Calculated properties

compound  case  method  remark  result
amorphous Si3N4 with 4.3 NH2 and 4.3 NH per 100 Å² of surface  reaction [C5H9O2]* + MoO2Cl2 → Cl* + [C5H9O2]MoO2Cl at a full inhibitor layer of pivalic acid (bound by tBuCOOH + NH2* → C5H9O2* + NH3; 3.4 per nm²), less one molecule per cell,, 1.16 nm² cell, gas at 10 Pa  transition-state theory on HSE06-D3(BJ)//r²SCAN+rVV10  not checked against measurements; from a constrained structure, not a true saddle; its edge-sharing tetrahedra may be unusually reactive; one patch of a glass that a learned potential made; the slab has a lower form; with estimated vibrations  log10 of the net rate per site in s⁻¹ at 250 °C, ignoring competing reactions -5.1; log10 of the net rate per site in s⁻¹ at 400 °C, ignoring competing reactions -4.4; log10 of the net rate per site in s⁻¹ at 550 °C, ignoring competing reactions -3.9
gaseous CH3C(O)CHCCH2  10 Pa in 100 Pa of N2  unimolecular rate theory on PBE0-D3(BJ)  the same calculation in ωB97M-V missed its lab check on main-group rates; faster routes may be missing  upper-limit log10 k_tot (k_tot in s⁻¹), single-step unimolecular dissociation, all channels, 100 °C -25.0; upper-limit log10 k_tot (k_tot in s⁻¹), single-step unimolecular dissociation, all channels, 200 °C -15.5; upper-limit log10 k_tot (k_tot in s⁻¹), single-step unimolecular dissociation, all channels, 300 °C -9.4; upper-limit log10 k_tot (k_tot in s⁻¹), single-step unimolecular dissociation, all channels, 400 °C -5.1; minimum possible temperature for the overall single-step unimolecular decomposition rate to reach 0.01 s⁻¹ 500 °C